According to r2SCAN+rVV10 with PBEsol's Born charges and ε∞, rutile TiO2 ((101) film strained 50% of the way to the lattice of RhO2, space group P21/c, the ideal rutile cell's axes, single domain at 0 K and fixed strain) (remark: this method missed its lab check; functionals disagree over twofold along one direction; undoped rutile TiO2 comes out much too soft) has an average static permittivity ⟨ε_s⟩ of 258, an out-of-plane ε(0) of 340, a static relative permittivity along the a axis of 240, a static permittivity ε_b of 196 and a static relative permittivity along the c axis of 338. At the PBEsol level, monoclinic (P21/c) Hf0.5Zr0.5O2 with Y on 6.25% of the cation sites and compensating vacancies on 1.56% of the O sites (clamped to the polar phase's (111) plane at +2% biaxial strain, in its own lowest orientation, one quasi-random Hf15Zr15Y2O63 cell) (remark: not checked against measurements) shows an average clamped static dielectric constant of 20.1, a static permittivity normal to the film at fixed strain, with its long axis at about 55° to the film's normal, its twofold axis at about 55° to the film's normal and the normal within its obtuse angle of 20.6, a ⟨ε_∞⟩ of 5.19, a lowest principal low-frequency permittivity at constant strain, electronic plus ionic of 17.1, an intermediate principal low-frequency dielectric constant at constant strain, ionic plus electronic of 21.4 and a greatest principal value of the static relative permittivity tensor at zero strain change of 21.9. At the HSE06 level, t-HfO2:Be (P42/nmc) with 3.12% Be on the cation sublattice and 1.56% charge-compensating V_O on the O sublattice (zero stress, one Hf31BeO63 special quasirandom structure (SQS)) (remark: the same calculation in r2SCAN+rVV10 missed its lab check; the tetragonal cell is distorted, and is tetragonal only on average; the cell is held, and may deform if free) shows an average clamped static dielectric constant of 34.0, a lowest principal low-frequency permittivity at constant strain, electronic plus ionic of 19.3, an intermediate principal low-frequency dielectric constant at constant strain, ionic plus electronic of 37.4 and a greatest principal value of the static relative permittivity tensor at zero strain change of 45.2. According to PBEsol, ZrO2:La (Pca2₁, 6.25% cation-site substitution, 1.56% of O sites vacant for charge balance) ((001) film, equibiaxial strain +2%, one SQS realization, cell contents Zr30La2O63) (remark: not checked against measurements) has an average clamped static dielectric constant of 30.3, an out-of-plane static dielectric constant at fixed strain of 31.8, a ⟨ε_∞⟩ of 5.44, a static dielectric constant for E ∥ a (long axis), clamped cell of 24.9, a static dielectric tensor component ε_22 at constant strain of 34.1 and a polar-axis (c) static dielectric constant, strain-clamped of 31.8. According to r2SCAN, Hf0.5Zr0.5O2:Eu (Pca2₁, 6.25% cation-site substitution, 1.56% of O sites vacant for charge balance) (zero stress, one Hf15Zr15Eu2O63 special quasirandom structure (SQS)) has an average clamped static dielectric constant of 23.9, a static dielectric constant for E ∥ a (long axis), clamped cell of 20.6, a static dielectric tensor component ε_22 at constant strain of 25.3 and a polar-axis (c) static dielectric constant, strain-clamped of 25.8. According to LDA, perovskite BaTiO3 with 5 Zr for Ti in 8 formula units (one quasi-random cell, stress-free, space group Pm, pseudocubic axes a ≤ b ≤ c, single domain at 0 K and fixed strain) (remark: the same calculation in r2SCAN+rVV10 missed its lab check; functionals give different space groups; the cell is polar, so this may be a frozen ferroelectric's response) has an average static permittivity ⟨ε_s⟩ of 68.4, a static relative permittivity along the a axis of 83.1, a static permittivity ε_b of 61.3 and a static relative permittivity along the c axis of 60.8. At the r2SCAN level, ZrO2:Ga (Pca2₁, 6.25% cation-site substitution, 1.56% of O sites vacant for charge balance) ((001) film, equibiaxial strain -1%, one SQS realization, cell contents Zr30Ga2O63) (remark: not checked against measurements) shows an average clamped static dielectric constant of 28.0, an out-of-plane static dielectric constant at fixed strain of 35.7, a ⟨ε_∞⟩ of 4.97, a static dielectric constant for E ∥ a (long axis), clamped cell of 21.2, a static dielectric tensor component ε_22 at constant strain of 27.1 and a polar-axis (c) static dielectric constant, strain-clamped of 35.7. According to r2SCAN, t-HfO2:In (P42/nmc) with 6.25% In on the cation sublattice and 1.56% charge-compensating V_O on the O sublattice (Hf30In2O63 SQS supercell, one configuration, matched to the polar phase's (111) plane at 0% biaxial strain, own lowest-energy orientation) (remark: the same calculation in r2SCAN+rVV10 missed its lab check; the tetragonal cell is distorted, and is tetragonal only on average) has an average clamped static dielectric constant of 30.4, an out-of-plane static dielectric constant (constant strain, fourfold axis ~55° from the surface normal) of 32.1, a lowest principal low-frequency permittivity at constant strain, electronic plus ionic of 18.8, an intermediate principal low-frequency dielectric constant at constant strain, ionic plus electronic of 34.0 and a greatest principal value of the static relative permittivity tensor at zero strain change of 38.3. At the LDA level, rs-MgO (16-f.u. supercell, 2 Mg replaced with Be) (one quasi-random cell, (111) film at -2% biaxial strain, space group P1, pseudocubic axes a ≤ b ≤ c, single domain at 0 K and fixed strain) (remark: the same calculation in r2SCAN+rVV10 missed its lab check; r2SCAN+rVV10 misses the rise in permittivity seen in real (Be,Mg)O films) shows an average static permittivity ⟨ε_s⟩ of 9.92, an out-of-plane ε(0) of 9.54, a static relative permittivity along the a axis of 10.5, a static permittivity ε_b of 9.52 and a static relative permittivity along the c axis of 9.70. According to r2SCAN+rVV10 with PBEsol's Born charges and ε∞, rutile TiO2 with 1 Hf for Ti in 16 formula units (stress-free, space group Fmmm, the ideal rutile cell's axes a ≤ b, single domain at 0 K and fixed strain) (remark: this method missed its lab check; a very soft mode makes the permittivity uncertain along one axis; functionals disagree over twofold along one direction; functionals disagree on whether it's polar; undoped rutile TiO2 comes out much too soft) has an average static permittivity ⟨ε_s⟩ of 840, a static relative permittivity along the a axis of 700, a static permittivity ε_b of 700 and a static relative permittivity along the c axis of 1120. According to PBEsol, Ge-doped polar orthorhombic ZrO2 (Pca2₁) with Ge on 6.25% of cation sites ((001) film, equibiaxial strain -2%, one SQS realization, cell contents Zr30Ge2O64) (remark: not checked against measurements) has an average clamped static dielectric constant of 25.5, an out-of-plane static dielectric constant at fixed strain of 29.8, a ⟨ε_∞⟩ of 5.48, a static dielectric constant for E ∥ a (long axis), clamped cell of 20.5, a static dielectric tensor component ε_22 at constant strain of 26.3 and a polar-axis (c) static dielectric constant, strain-clamped of 29.8. At the r2SCAN level, ZrO2:Sr (Pca2₁, 9.38% cation-site substitution, 4.69% of O sites vacant for charge balance) (zero stress, one Zr29Sr3O61 special quasirandom structure (SQS)) shows an average clamped static dielectric constant of 28.0, a static dielectric constant for E ∥ a (long axis), clamped cell of 23.3, a static dielectric tensor component ε_22 at constant strain of 27.7 and a polar-axis (c) static dielectric constant, strain-clamped of 33.0. According to r2SCAN, t-phase Hf0.5Zr0.5O2 (space group P42/nmc) with 3.12 cation% C (zero stress, one Zr16Hf15CO64 special quasirandom structure (SQS)) (remark: the same calculation in r2SCAN+rVV10 missed its lab check; the tetragonal cell is distorted, and is tetragonal only on average) has an average clamped static dielectric constant of 34.7, a lowest principal low-frequency permittivity at constant strain, electronic plus ionic of 20.2, an intermediate principal low-frequency dielectric constant at constant strain, ionic plus electronic of 36.8 and a greatest principal value of the static relative permittivity tensor at zero strain change of 47.2. According to r2SCAN+rVV10, tetragonal (P42/nmc) HfO2 co-doped with 12.5 at.% Lu and 12.5 at.% Ta (cation basis) (zero stress, one Hf24Lu4Ta4O64 special quasirandom structure (SQS)) (remark: this method missed its lab check; the tetragonal cell is distorted, and is tetragonal only on average) has an average clamped static dielectric constant of 40.5, a lowest principal low-frequency permittivity at constant strain, electronic plus ionic of 22.3, an intermediate principal low-frequency dielectric constant at constant strain, ionic plus electronic of 46.1 and a greatest principal value of the static relative permittivity tensor at zero strain change of 53.2. According to HSE06, polar orthorhombic (Pca21) ZrO2 with Y on 6.25% of the cation sites and compensating vacancies on 1.56% of the O sites, with the dopants filling adjacent cation planes in turn, normal to the polar phase's b axis (stress-free, Zr30Y2O63 cell) has an average clamped static dielectric constant of 25.7, a ⟨ε_∞⟩ of 4.60, a static dielectric constant for E ∥ a (long axis), clamped cell of 21.1, a static dielectric tensor component ε_22 at constant strain of 26.6 and a polar-axis (c) static dielectric constant, strain-clamped of 29.4. According to r2SCAN+rVV10, Hf0.5Zr0.5O2 in the polar orthorhombic Pca2_1 structure with La replacing 6.25% and Ti replacing 3.12% of the cations, charge-balanced by vacancies on 1.56% of the O sites (zero stress, one Zr15Hf14La2TiO63 special quasirandom structure (SQS)) has an average clamped static dielectric constant of 25.1, a static dielectric constant for E ∥ a (long axis), clamped cell of 21.9, a static dielectric tensor component ε_22 at constant strain of 26.3 and a polar-axis (c) static dielectric constant, strain-clamped of 27.3. At the LDA level, Ce-doped m-HfO2 (P21/c), 6.25 cat% Ce (Hf30Ce2O64 SQS supercell, one configuration, matched to the polar phase's (111) plane at +3% biaxial strain, own lowest-energy orientation) (remark: not checked against measurements) shows an average clamped static dielectric constant of 19.7, a static permittivity normal to the film at fixed strain, with its long axis at about 55° to the film's normal, its twofold axis at about 55° to the film's normal and the normal within its obtuse angle of 20.0, a ⟨ε_∞⟩ of 5.29, a lowest principal low-frequency permittivity at constant strain, electronic plus ionic of 16.4, an intermediate principal low-frequency dielectric constant at constant strain, ionic plus electronic of 20.6 and a greatest principal value of the static relative permittivity tensor at zero strain change of 22.2. According to LDA, the perovskite compound CaZrO3 ((001) thin film at a biaxial misfit strain of 0%, Pnma symmetry, a ≤ b in pseudocubic notation, single-domain state at 0 K, mechanically clamped) (remark: not checked against measurements) has an average static permittivity ⟨ε_s⟩ of 37.8, an out-of-plane ε(0) of 28.3, a static relative permittivity along the a axis of 27.6, a static permittivity ε_b of 57.6 and a static relative permittivity along the c axis of 28.2. At the LDA level, ZrO2, polar orthorhombic phase (Pca21) ((111) epitaxial film, in-plane biaxial strain -3%) (remark: not checked against measurements) shows an average clamped static dielectric constant of 23.4, an out-of-plane static dielectric constant at fixed strain of 24.8, a ⟨ε_∞⟩ of 5.52, a static dielectric constant for E ∥ a (long axis), clamped cell of 19.8, a static dielectric tensor component ε_22 at constant strain of 24.4 and a polar-axis (c) static dielectric constant, strain-clamped of 26.0. According to r2SCAN, polar orthorhombic (Pca21) ZrO2 with Y on 12.5% of the cation sites and Ta on 12.5% of the cation sites (zero stress, one Zr24Y4Ta4O64 special quasirandom structure (SQS)) has an average clamped static dielectric constant of 27.3, a static dielectric constant for E ∥ a (long axis), clamped cell of 22.5, a static dielectric tensor component ε_22 at constant strain of 29.7 and a polar-axis (c) static dielectric constant, strain-clamped of 29.7. According to PBEsol, the perovskite compound LaScO3 ((001) epilayer, biaxial strain +2%, SG P21/m, pseudocubic a ≤ b, single domain, T = 0 K, const. strain) (remark: not checked against measurements) has an average static permittivity ⟨ε_s⟩ of 35.8, an out-of-plane ε(0) of 29.4, a static relative permittivity along the a axis of 38.4, a static permittivity ε_b of 39.6 and a static relative permittivity along the c axis of 29.4. At the r2SCAN+rVV10 with PBEsol's Born charges and ε∞ level, TiO2 in the rutile structure with Sc on 2 of the Ti sites and 1 O site left vacant in 8 formula units (most stable structure found, P1 symmetry, monodomain (101) film epitaxially constrained to SnO2, axes referred to ideal rutile, evaluated at fixed strain and 0 K) (remark: this method missed its lab check; undoped rutile TiO2 comes out much too soft) shows an average static permittivity ⟨ε_s⟩ of 51.1, an out-of-plane ε(0) of 39.3, a static relative permittivity along the a axis of 55.7, a static permittivity ε_b of 55.9 and a static relative permittivity along the c axis of 41.7. At the LDA level, Ruddlesden-Popper Sr3Ti2O7 with 2 Al for Ti and 1 O vacancy in 2 formula units (lowest arrangement found, stress-free, space group Cmmm, the ideal Ruddlesden-Popper cell's axes a ≤ b, single domain at 0 K and fixed strain) (remark: the same calculation in r2SCAN+rVV10 missed its lab check) shows an average static permittivity ⟨ε_s⟩ of 22.1, a static relative permittivity along the a axis of 24.1, a static permittivity ε_b of 24.1 and a static relative permittivity along the c axis of 18.1. At the LDA level, HfO2, polar orthorhombic phase (Pca21) ((011) epitaxial film, in-plane biaxial strain +2%) (remark: not checked against measurements) shows an average clamped static dielectric constant of 23.0, an out-of-plane static dielectric constant at fixed strain of 23.2, a ⟨ε_∞⟩ of 5.15, a static dielectric constant for E ∥ a (long axis), clamped cell of 20.6, a static dielectric tensor component ε_22 at constant strain of 25.0 and a polar-axis (c) static dielectric constant, strain-clamped of 23.3. According to PBEsol, Ruddlesden-Popper-type Ba4Zr3O10 (stress-free, space group Cmce, the ideal Ruddlesden-Popper cell's axes a ≤ b, single domain at 0 K and fixed strain) (remark: its symmetry isn't settled) has an average static permittivity ⟨ε_s⟩ of 45.1, a static relative permittivity along the a axis of 52.7, a static permittivity ε_b of 52.7 and a static relative permittivity along the c axis of 30.0. At the PBEsol level, a (001) superlattice of rutile TiO2 and HfO2 (1 and 3 cation planes in turn, stress-free, space group Cmmm, the ideal rutile cell's axes a ≤ b, single domain at 0 K and fixed strain) (remark: the same calculation in r2SCAN+rVV10 missed its lab check; undoped rutile TiO2 comes out much too soft) shows an average static permittivity ⟨ε_s⟩ of 54.1, an out-of-plane static relative permittivity of 63.7, a static relative permittivity along the a axis of 49.2, a static permittivity ε_b of 49.2 and a static relative permittivity along the c axis of 63.7. At the r2SCAN+rVV10 level, tetragonal ZrO2 (P42/nmc) whose cation sites are 3.12% Y and 3.12% Sc and whose O sites are 1.56% vacant for charge compensation (zero stress, one Zr30YScO63 special quasirandom structure (SQS)) (remark: this method missed its lab check) shows an average clamped static dielectric constant of 43.9, a lowest principal low-frequency permittivity at constant strain, electronic plus ionic of 19.7, an intermediate principal low-frequency dielectric constant at constant strain, ionic plus electronic of 53.3 and a greatest principal value of the static relative permittivity tensor at zero strain change of 58.6. According to r2SCAN+rVV10 with PBEsol's Born charges and ε∞, TiO2 in the rutile structure with La on 2 of the Ti sites and 1 O site left vacant in 8 formula units ((110) film, +2% biaxial misfit strain, most stable of the configurations tested, P1 phase, ideal rutile frame with a ≤ b, mechanically clamped single domain at 0 K) (remark: this method missed its lab check; the rutile cell is partly reconstructed; for one orientation of the dopants; undoped rutile TiO2 comes out much too soft) has an average static permittivity ⟨ε_s⟩ of 29.0, an out-of-plane ε(0) of 14.0, a static relative permittivity along the a axis of 30.1, a static permittivity ε_b of 30.7 and a static relative permittivity along the c axis of 26.1. According to HSE06, tetragonal (P42/nmc) Hf0.25Zr0.75O2 with Ce on 3.12% of the cation sites (stress-free, one quasi-random Zr24Hf7CeO64 cell) (remark: the same calculation in r2SCAN+rVV10 missed its lab check) has an average clamped static dielectric constant of 56.9, a lowest principal low-frequency permittivity at constant strain, electronic plus ionic of 18.6, an intermediate principal low-frequency dielectric constant at constant strain, ionic plus electronic of 75.2 and a greatest principal value of the static relative permittivity tensor at zero strain change of 77.0. According to PBEsol, monoclinic HfO2, space group P21/c, with Mg on 6.25% and Ta on 12.5% of cation sites (zero stress, one Hf26Ta4Mg2O64 special quasirandom structure (SQS)) has an average clamped static dielectric constant of 19.0, a lowest principal low-frequency permittivity at constant strain, electronic plus ionic of 15.7, an intermediate principal low-frequency dielectric constant at constant strain, ionic plus electronic of 19.6 and a greatest principal value of the static relative permittivity tensor at zero strain change of 21.8. According to PBEsol, perovskite SrTiO3 with 6 La for Sr and 6 Al for Ti in 8 formula units (one quasi-random cell, stress-free, space group Ama2, pseudocubic axes a ≤ b ≤ c, single domain at 0 K and fixed strain) (remark: the same calculation in r2SCAN+rVV10 missed its lab check; omits the quantum motion that keeps real SrTiO3 non-polar) has an average static permittivity ⟨ε_s⟩ of 32.4, a static relative permittivity along the a axis of 37.1, a static permittivity ε_b of 30.0 and a static relative permittivity along the c axis of 30.0. According to r2SCAN, monoclinic ZrO2, space group P21/c, with La on 6.25% and V on 6.25% of cation sites (zero stress, one Zr28La2V2O64 special quasirandom structure (SQS)) has an average clamped static dielectric constant of 22.9, a lowest principal low-frequency permittivity at constant strain, electronic plus ionic of 17.6, an intermediate principal low-frequency dielectric constant at constant strain, ionic plus electronic of 23.9 and a greatest principal value of the static relative permittivity tensor at zero strain change of 27.2.